When YCo2P2 (I4/mmm) (-2.4% biaxial strain in the (100) plane, other dimensions held) is calculated with revTPSS, the density of states within about 0.2 eV of the Fermi level is 0.384 states/eV per atom, the spin polarisation near the Fermi level is 0.99 % and the largest spin moment on one atom is 0.652 μB.
When Zr3Cu4Ge2 (P-62m) is calculated with HSE06, the calculated band gap is 0.00 eV.
We ran PBEsol on Ga<sub>3</sub>N<sub>2</sub>Sb (Cm) (remark: without LO-TO splitting) and found that its top optical phonon is 717 cm-1.
When MgZn2Sb2 (P-3m1) is calculated with HSE06, the density of states within about 0.2 eV of the Fermi level is 0.086 states/eV per atom.